Calculated properties

Formula, Case, Theory, Remark, Result
a-SiO2 (4.1 OH/nm²), "reaction O-H* + MoOF4 → O-MoOF3* + HF at a full inhibitor layer of acetic acid (bound by AcOH + OH* → C2H3O2* + H2O; 3.4 per nm²), 1.45 nm² supercell, gas pressure 10 Pa", transition-state theory on ωB97M-V//r²SCAN+rVV10, not checked against measurements; one patch of a glass that a learned potential made; the slab has a lower form; with estimated vibrations, log10 of the rate constant from the adsorbed state in s⁻¹ at 400 °C -1.0
a-Si3N4 with 4.3 NH2/nm² and 4.3 NH/nm², "reaction Ru(PhEt)(Et-chd) → Ru(PhEt)* + Et-chd (Ru(PhEt)(Et-chd) = (1-ethyl-1,4-cyclohexadiene)(ethylbenzene)ruthenium) at a full inhibitor layer of acetic acid (bound by AcOH + NH2* → C2H3O2* + NH3; 4.3 per nm²), 1.16 nm² supercell, gas pressure 10 Pa", transition-state theory on rev-vdW-DF2//r²SCAN+rVV10, "not checked against measurements; crowded by its periodic images; from a constrained structure, not a true saddle; its edge-sharing tetrahedra may be unusually reactive; one patch of a glass that a learned potential made; the products lie above the transition state; the slab has a lower form; with estimated vibrations", log10 of the rate constant from the adsorbed state in s⁻¹ at 250 °C -11.7